compound, case, theory, remark, result
a-In-W-O (In:W = 14:1) containing an H_i defect, "156-atom sample no. 4, Fermi level at the conduction band minimum, against ½H2", r²SCAN, a learned potential made the glass; not checked against measurements, "min. E_f over sites (charge state +1) -1.62 eV; formation energy of the charge -1 defect at its most stable site, with only hydrides counted in the -1 state 0.95 eV"
gas-phase ligand exchange between SiHF3 and AlH3 to form SiH2F2 and AlH2F, -, transition-state theory with Eckart tunneling on ωB97M-V//ωB97X-D3(BJ), "not checked against measurements; overstated, as the saddle lies below the reactants", common logarithm of the limiting high-pressure reaction probability per collision at 100 °C -4.3; common logarithm of the limiting high-pressure reaction probability per collision at 200 °C -4.2; common logarithm of the limiting high-pressure reaction probability per collision at 300 °C -4.2; common logarithm of the limiting high-pressure reaction probability per collision at 400 °C -4.1